Calculated properties

Compound & Symmetry & Functional & Remark & Result \\
\hline
CdTe & P6422 & r²SCAN+rVV10 and r²SCAN & signs depend on the cell's orientation & piezo coefficient d14 15.9 pC/N \\
gallium orthotantalate (GaTaO4) & I41md, no. 109 & r2SCAN meta-GGA & signs depend on the cell's orientation & piezo coefficient d15 -3.7 pC/N; piezo coefficient d31 0.3 pC/N; piezo coefficient d33 -2.3 pC/N \\
AgVP2Se6 & P1 & r²SCAN+rVV10 and HSE06 & signs depend on the cell's orientation & piezo coefficient d31 -0.2 pC/N; piezo coefficient d32 0.2 pC/N; piezo coefficient d33 -1.0 pC/N; piezo coefficient d34 -3.3 pC/N; piezo coefficient d35 0.3 pC/N; piezo coefficient d36 0.3 pC/N \\
lithium hexafluorogermanate (Li2GeF6) & P321, no. 150 & r2SCAN meta-GGA & signs depend on the cell's orientation & piezo coefficient d11 1.0 pC/N; piezo coefficient d14 -4.0 pC/N \\
lead diformate (C2H2O4Pb) & P212121, no. 19 & r²SCAN+rVV10 and r²SCAN & signs depend on the cell's orientation & piezo coefficient d14 -6.6 pC/N; piezo coefficient d25 5.9 pC/N; piezo coefficient d36 -18.4 pC/N \\
HoAl3(BO3)4 & R32 & r2SCAN meta-GGA & signs depend on the cell's orientation & piezo coefficient d11 5.5 pC/N; piezo coefficient d14 -8.2 pC/N \\
B2SeS2 & I41md, no. 109 & r2SCAN meta-GGA & signs depend on the cell's orientation & piezo coefficient d15 1.1 pC/N; piezo coefficient d31 0.1 pC/N; piezo coefficient d33 -1.9 pC/N \\
NaCaAlF6 & P321, no. 150 & r2SCAN meta-GGA & signs depend on the cell's orientation & piezo coefficient d11 -0.5 pC/N; piezo coefficient d14 0.8 pC/N \\
GaMoSbO6 & P42nm, no. 102 & r²SCAN and HSE06 & signs depend on the cell's orientation & piezo coefficient d15 0.3 pC/N; piezo coefficient d31 0.0 pC/N; piezo coefficient d33 0.0 pC/N \\
RhAsS & Pca21, no. 29 & r2SCAN meta-GGA & signs depend on the cell's orientation & piezo coefficient d15 -1.9 pC/N; piezo coefficient d24 -0.4 pC/N; piezo coefficient d31 -0.7 pC/N; piezo coefficient d32 0.3 pC/N; piezo coefficient d33 0.5 pC/N \\
YBi(PO4)2 & I-4m2, no. 119 & r2SCAN meta-GGA & signs depend on the cell's orientation & piezo coefficient d15 8.9 pC/N; piezo coefficient d31 2.9 pC/N \\
Ag3SbS4 & Pmn21, no. 31 & r2SCAN meta-GGA & signs depend on the cell's orientation & piezo coefficient d15 17.7 pC/N; piezo coefficient d24 20.3 pC/N; piezo coefficient d31 3.8 pC/N; piezo coefficient d32 10.5 pC/N; piezo coefficient d33 -13.5 pC/N \\